First-principles data

orthorhombic CuTiZr [Cmmm] by optB88-vdW => theoretical band gap 0.00 eV